PBEsol run on tin at the Σ7 (21-30)[0001] symmetric tilt grain boundary in hcp ruthenium, one solute atom per 0.61 nm² (remark: the same calculation in r2SCAN missed its lab check) finished: segregation energy from a substitutional site in bulk Ru (negative if bound) (most stable site) = -1.64 eV